According to r2SCAN+D3(BJ)-ATM, Hg3In3As2PSe3 (Cm) (+3% biaxial strain in the (010) plane) has a strain energy E<sub>s</sub> of 15.12 meV atom⁻¹ and a mean in-plane normal stress in the tension-positive convention of 2.879 GPa.

According to DFT (LDA), SiGe9 (I-4m2) has a theoretical E<sub>g</sub> of 0.39 eV.

At the optB88-vdW level, Al<sub>5</sub>PtRu<sub>4</sub> (P4/mmm) shows a DOS within ~0.2 eV of E<sub>F</sub> of 0.613 states/eV per atom.

According to PET-OMAD-S (machine-learned potential), CSi<sub>7</sub> (P-4m2) has a cell volume per atom of 17.2 Å³ per atom.